First-principles data

reaction Ni(iPr-dad)2* → Ni(CH3CH(CH3)NCHCHNC(CH3)CH3)(iPr-dad)* + H* on Al/Ni-terminated NiAl(110) precovered with 8.5 H per nm², 1.64 nm² cell, iPr-dad: 1,4-diisopropyl-1,4-diazabutadiene by harmonic transition-state theory on optB88-vdW//rev-vdW-DF2 (remark: the same calculation in rev-vdW-DF2 missed its lab check on clean surfaces' barriers; any barrier to entering the layer is left out; may be too fast, as any rise to the separated fragments isn't counted) => log10 of the reaction probability per collision from the gas (300 °C, if the layer doesn't block it) -2.0
low-density a-InGaZnO₄ (ρ = 5.24 g/cm³), O vacancy holding one H (charge 0; with one electron trapped on metals) by r²SCAN (remark: not checked against measurements; a learned potential made the glass; such forms are almost never the stable ones; some sites may ionize in a larger cell; some sites aren't minima in HSE06; some sites have a separate and much higher structure than the next lower charge's) => standard deviation of the whole ESR pattern from In, Ga and H hyperfine splittings (mean over 29 sites) 335.9 mT, standard deviation of the whole ESR pattern from In, Ga and H hyperfine splittings (lowest of 29 sites) 41.6 mT, standard deviation of the whole ESR pattern from In, Ga and H hyperfine splittings (highest of 29 sites) 729.7 mT, scatter (1σ) of the standard deviation of the whole ESR pattern from In, Ga and H hyperfine splittings (over 29 sites) 247.8 mT
Si₀.₅Ge₀.₅(100), with OH on each dimer's Si and H on its Ge, on alternate sides of the row, band of the Ge-H stretch of GeH bonded to Ge and two Si (one mode per cell) at the reacting site after the step O-H* + MoO2Cl2 → O-MoO2Cl* + HCl, simulation cell of 1.2 nm² by r2SCAN+rVV10 (remark: one random arrangement of the alloy; the product may have lower forms) => mean length of the stretching bonds 1.536 Å, Cartesian force constant between the bond's two atoms (along the bond) 15.3 eV/Å²
short-circuited Pt(111)/wurtzite Al₀.₆₇Sc₀.₃₃N(0001)/Pt(111) capacitor, 8 cation planes thick, ordered alloy with zigzag chains of the rarer cation, fcc Pt strained to fit the film, abrupt single-domain model, with Sc in place of all the outermost cations at its top interface, polarized away from the top interface, at the interface that the polarization points toward by r2SCAN+rVV10 (remark: not checked against measurements) => distance from the film's outermost cations to the electrode's first plane 2.41 Å, buckling of the electrode's first plane 0.12 Å, Bader charge of the nearer half of the electrode -5.18 e/nm², mean Bader charge of the film's outermost N -2.17 e, greatest height of the film's N beyond its outermost cations -0.45 Å